Calculated properties

[r²SCAN on HSE06 geometries] 4H-SiC (P6₃mc), chlorine–silicon complex (Cl_C–Si_C), 4H polytype, charge +2, spin 1/2, on the hexagonal site of C and the quasi-cubic site of C, about Cs symmetry, nucleus: Si with 4 C at 1.88 to 1.92 Å and 1 Si at 2.62 Å, 2.62 Å from the atom with the most spin (remark: the isotropic part lacks core polarization): isotropic HFCC of ²⁹Si = 2.98 MHz, axial spin-dipolar term b of the ²⁹Si A-tensor (A∥ = a_iso + 2b) = -1.39 MHz